Simulation summary

B2GP-PLYP-D3(BJ)//ωB97X-D3(BJ) gives the polar dissociation of an isolated SnBrI3 molecule to SnI3⁺ and Br⁻ by electron impact (remark: not checked against measurements) a thermodynamic threshold energy at 0 K of 7.25 eV.

r2SCAN+rVV10 predicts that the reaction SiH2(NEt2)2 → SiH2(NEt2)* + NEt2* (SiH2(NEt2)2 = bis(diethylamino)silane) on W(110) (clean surface) (cell footprint 1.13 nm²) (remark: not checked against measurements) has an energy of the adsorbed products relative to the separated reactants of -3.79 eV.

RPBE//rev-vdW-DF2 predicts that Ir(PF3) on the Si-terminated IrSi(011) surface (axes b < a < c) (remark: the same calculation in rev-vdW-DF2 missed its lab check) has a ΔE_f [Ir(s), HF(g), PH3(g), H2(g) reference] of -1.65 eV.

ωB97X-D3(BJ) gives the gas-phase ligand-exchange reaction RuOF4 + AlH3 → RuH(O)F3 + AlH2F (remark: a species has a lower, rearranged form) a ΔS_r(T = 298 K, P = 1 bar) of 29.3 J/(mol K) and a reaction zero-point energy change ΔE_ZPE of 6.4 kJ mol⁻¹.

ωB97M-V//ωB97X-D3(BJ) gives the gas-phase dissociative ionization e⁻ + BCl2(StBu) → BCl2⁺ + StBu + 2 e⁻ (remark: not checked against measurements) a thermodynamic threshold energy at 0 K of 11.67 eV.

LAK on r2SCAN geometries predicts that an O atom (bonded to 3 In and 1 Zn; 3.02 Å from the defect) at an O vacancy (charge +2; the missing O was bonded to 3 In and 1 Zn; nearest metals Zn at 1.9 Å, In at 2.1 Å, In at 2.4 Å, In at 2.9 Å and In at 3.3 Å) in amorphous In-Zn mixed oxide with a molar In-to-Zn ratio of 2:1 (remark: such values missed their lab check; a learned potential made the glass; includes a lasting rearrangement of the glass; the sign means little, as η is near 1) has an oxygen-17 quadrupolar coupling C_Q of 2.62 MHz.

B3LYP-D4/C-PCM with no outer waters predicts that N2H4 (solvent: water) (singlet; ligand, in any protonation state: hydrazine) has a highest vibrational wavenumber in the harmonic approximation of 3555 cm-1.

transition-state theory on HSE06-D3(BJ)//r2SCAN+rVV10 gives bis(ethylcyclopentadienyl)ruthenium adsorbed on a full inhibitor layer of hexamethyldisilazane (bound by SiMe3(NHSiMe3) + H* → SiC3H9* + SiC3H11N; 2.8 per nm²), less one molecule per cell, on amorphous SiO2 surface with an OH density of 4.1 nm⁻² (supercell area 1.45 nm², p_gas = 10 Pa) (remark: not checked against measurements; one patch of a glass that a learned potential made; the slab has a lower form; with estimated vibrations) a common logarithm of the fraction of sites occupied by the intact molecule at equilibrium at 250 °C, disregarding reactions of -7.3.

transition-state theory with Eckart tunneling on ωB97M-V//ωB97X-D3(BJ) gives the gas-phase abstraction Nb(CH3O)5 + H → Nb(CH3O)4(HCHO) + H2 (remark: not checked against measurements) a log10(k_∞/cm³ molecule⁻¹ s⁻¹) at 100 °C of -14.0, a log10(k_∞/cm³ molecule⁻¹ s⁻¹) at 200 °C of -13.4, a log10(k_∞/cm³ molecule⁻¹ s⁻¹) at 300 °C of -13.0 and a log10(k_∞/cm³ molecule⁻¹ s⁻¹) at 400 °C of -12.6.

HSE06-D3(BJ)//r2SCAN+rVV10 gives the reaction H* + H* → H2(g) (recombinative desorption) at two bonded surface atoms (Ga-H and N-H) on otherwise bare GaN(11-20) (cell cross-section 1.14 nm² parallel to the surface) (remark: r2SCAN+rVV10 missed its lab check on barriers) an energy barrier of 2.14 eV and a reverse barrier from the adsorbed products of 1.02 eV.

PBEsol ΔSCF on r2SCAN+rVV10 geometries predicts that an N atom (bonded to 3 Ru of the surface) of adsorbed atomic N on (0001) surface of ruthenium with every fcc hollow occupied by one hydrogen atom (surface coverage 0.99 nm⁻²) (remark: at best metastable, as a reacted form is lower; a bond of the surface opens) has a N 1s binding energy (referenced to the Fermi level, calibrated to one measured line) of 396.82 eV.

ωB97M-V//ωB97X-D3(BJ) predicts that gaseous Fe(PF3) (name: (trifluorophosphine)iron) (remark: a ground state's spin is unsure) has a cation relaxation energy (E_relaxed − E_neutral geometry) of -0.15 eV and an energy of the optimised anion relative to the vertically formed anion of -0.13 eV.

HISS predicts that Si dangling-bond defect of the N_2O≡Si type near the interface of Si4O5N2 on Si(001) (1.9 Å into the amorphous Si4O5N2 from interface 1, total charge 0, reaction: Si• + H2 → Si-H + H) (remark: one path at one site in one model; not checked against measurements) has an activation barrier in the forward direction of 0.62 eV, an energy of the transition state relative to the final state of 0.25 eV and a ΔE = E_final − E_initial of 0.37 eV.

DFT-r2SCAN gives the exchange of a solute V atom with a neighboring Mo vacancy in molybdenum (Mo) (Im-3m) (2.73 Å hop along (0.5, 0.5, 0.5) in fractional coordinates) (remark: not checked against measurements) a migration barrier of 1.38 eV.

HSE06 on r2SCAN geometries gives an O atom (bonded to 1 In, 2 Ga and 1 Zn; 2.97 Å from the defect) at an O vacancy (charge +2; the missing O was bonded to 1 In and 3 Zn; nearest metals In at 1.6 Å, Zn at 2.5 Å, Zn at 2.5 Å, Zn at 2.7 Å and Ga at 3.0 Å) in a-InGaZnO (In:Ga:Zn = 1:1:4) (remark: such values missed their lab check; a learned potential made the glass; the sign means little, as η is near 1) an oxygen-17 quadrupolar coupling C_Q of -2.43 MHz.

ωB97M-V//r2SCAN+rVV10 predicts that the reaction HfCl4 → HfCl3* + Cl* at a full inhibitor layer of 2,2,6,6-tetramethyl-3,5-heptanedione (enol) (bound by Hthd + OH* → C11H19O2* + H2O; 1.7 per nm²) on amorphous HfO2 with 6.7 OH per nm² (1.19 nm² cell) (remark: not checked against measurements; in the adsorbed product the ligand only bridges to the surface; one patch of a glass that a learned potential made) has an energy of the adsorbed products relative to the separated reactants of -0.87 eV.

r2SCAN+rVV10 gives the ligand transfer F* + SiCl2(CH3)2 → Cl* + SiFCl(CH3)2, which hands Cl to a top Al atom (originally bonded to 2 O and 2 F) on fluorinated α-Al2O3(0001), with 10.2 F per nm² (1.37 nm² cell) (remark: this method missed its lab check on barriers; the starting site has a lower form) a barrier height measured from the adsorbed state of 0.53 eV, a transition-state energy vs. reactants at infinite separation of -0.15 eV, a reverse barrier from the adsorbed products of 0.59 eV and an effective barrier including desorption, defined as the largest rise from any state to a later state of 0.53 eV.

B3LYP-D4/C-PCM predicts that the second intermediate in the aqueous cleavage of the Ge-H bond of Ge(OH)3-H by F⁻ (3 further explicit waters, etchant at 1 mol/L, associative path; at this point: with the bond broken and a new group on the center) has an internuclear distance of the scissile Ge–H bond to the leaving group of 3.454 angstrom, an interatomic distance between Ge and F in the new bond of 1.774 angstrom and an angle between the newly bound group and the leaving group at the reaction center of 133 °.

DFT-r2SCAN predicts that a Mg atom occupying a Si lattice site neighboring a C self-interstitial in 4H-carborundum (P6_3mc) (4H, q = 0, C1 defect symmetry) (remark: the structure may be metastable in r2SCAN) has a bond length r(C–C) in the defect center of 1.238 angstrom and a net integrated spin magnetization of 0 μB.

scalar-relativistic r2SCAN predicts that a pair of neutral Mn atoms in vacuum (spin-polarized (unrestricted), lowest state found) (remark: spin-contaminated, so the true ground state's may differ) has a twice the total spin projection (2S_z) at 2.4 Å of 10.

r2SCAN-D4/SMD//B3LYP-D4 predicts that aqueous-phase acidic Si–Cl hydrolysis with H3O⁺ in a Si(SiH3)3–Cl cluster representing silicon after halogen etching (3 additional explicit H₂O, etchant at 1 mol L⁻¹, associative reaction path) (remark: this method missed its lab check; probably too high, as the hydronium must stay beside the bond) has an activation free energy at 25 °C (largest rise from the reactants or any earlier minimum) of 75.0 kJ mol⁻¹ and a log10 k (Eyring, per bond, k in s⁻¹, 25 °C, 1 M etchant) of -0.3.

rev-vdW-DF2 predicts that the reaction dmap* → CH3N(CH3)CHCH(CH3)O* + H* on Ni/Si-terminated NiSi(111) (dmap: 1-dimethylamino-2-propoxide) has a length of the breaking C-H bond in the transition state of 1.64 angstrom, a magnitude of the imaginary frequency at the transition state in the rigid-slab approximation of 896 cm-1, a net charge on the adsorbate at the saddle point (Bader partitioning) of -1.06 e and a ΔZPE‡ (forward) of -0.17 eV.

B3LYP-D4/C-PCM gives the third intermediate in the aqueous cleavage of the Si-N bond of Si(NH2)(OH)2-N(SiH3)2 (a cluster model of silicon nitride) by acid hydrolysis with H3O⁺ (3 further explicit waters, etchant at 1 mol/L, associative path; at this point: adduct) an internuclear distance of the scissile Si–N bond to the leaving group of 1.981 angstrom.

PBE0-D3(BJ)//ωB97X-D3(BJ) gives the gas-phase dissociative ionization e⁻ + ZnMeF → ZnF + CH3⁺ + 2 e⁻ (remark: not checked against measurements) a thermodynamic threshold energy at 0 K of 13.15 eV.

PBE0-D3(BJ) gives gaseous HfI3 a molecular dipole of 0.01 D, an energy of the highest occupied molecular orbital of -5.98 eV, a calculated H-L gap of 3.49 eV, an E_ZPE of 4.3 kJ mol⁻¹, a S°(298 K) of 395 J/(mol K) and a harmonic wavenumber of the most intense infrared absorption of 219 cm-1.

transition-state theory on rev-vdW-DF2//r2SCAN+rVV10 gives the reaction InMe3 → InMe2* + Me* (InMe3 = trimethylindium) on clean (100) surface of TiN (supercell area 1.16 nm², p_gas = 10 Pa) (remark: this method missed its lab check on sticking probabilities; a structure isn't fully relaxed) an Arrhenius activation energy E_a with the adsorbed state as initial state, T = 250 °C of 0.62 eV, a log10[k(250 °C)/s⁻¹] for the adsorbed precursor state reacting of 7.0, a log k_b (base 10, backward reaction, s⁻¹) at 250 °C of 9.9 and a log10(forward TOF / s⁻¹) at 250 °C, without the back reaction of 3.1.

LAK on r2SCAN geometries gives an In atom (bonded to 5 O; 2.71 Å from the defect) at an O vacancy holding one H (charge +1; as H on metal; the missing O was bonded to 1 In and 2 Ga; nearest metals Ga at 1.9 Å, Ga at 1.9 Å, In at 2.7 Å, Zn at 3.4 Å and In at 3.5 Å) in a-InGaZnO (In:Ga:Zn = 1:3:2) (remark: such values missed their lab check, which had only other elements; a learned potential made the glass) a ¹¹⁵In C_Q of 417 MHz.

B2GP-PLYP-D3(BJ)//ωB97X-D3(BJ) predicts that the gas-phase dissociation MgCp → Mg + Cp (remark: not checked against measurements) has a BDE(0 K) of 1.99 eV.

DFT-HSE06 predicts that interstitial Si in diamond cubic Si (Fd-3m) (charge -1, spin 1/2, about C2v symmetry, nucleus: Si with 4 Si at 2.35 to 2.36 Å, 6.72 Å from the atom with the most spin, mean of 4 alike) (remark: probably depends on the cell's size; sensitive to the k-mesh) has a site spin magnetisation (Voronoi-cell integration) of 0.006 electrons, a N_s↑ − N_s↓ in the atom's PAW sphere of 0.001 electrons and an atomic d spin population ρ_d (PAW sphere) of 0.001 electrons.

r2SCAN-D4//ωB97X-D3(BJ) predicts that the gas-phase dissociation Ni(O2CH) → Ni + O2CH (remark: not checked against measurements; an electronic state is unsure) has a BDE(0 K) of 3.82 eV.

r2SCAN+rVV10 predicts that polar orthorhombic (Pca21) Hf0.5Zr0.5O2 with Ca on 3.12% of the cation sites and compensating vacancies on 1.56% of the O sites (σ = 0, one Zr16Hf15CaO63 SQS supercell, coherent polarization reversal with polar/spacer layer exchange) (remark: not checked against measurements) has an energy offset of the reversed-polarization state from the starting state, without dopant migration of 16.9 meV per formula unit and a P_s = ΔP/2 along the c axis of 49.4 μC cm⁻².

HSE06 ΔSCF on r2SCAN+rVV10 geometries gives an N atom (in C6H6N; bonded to H and C, and to Ti of the surface) of the adsorbed product of the step OH* + aniline → NHPh* + H2O on hydroxylated anatase TiO2(001), with 4.7 terminal OH per nm² (coverage 0.78 per nm²) (remark: not checked against measurements; the real surface's full reconstruction is left out; the product may have lower forms) a N 1s core-level shift with respect to N bound to 2 H and C in gaseous aniline of -2.24 eV.